Compound	Space group	System	Method	Remark	Highest phonon wavenumber at q = 0 (without LO–TO splitting) [cm⁻¹]
Ga3Al2AsSb4	Imm2	+1.5% uniaxial strain along [010]	HSE06	without LO-TO splitting	346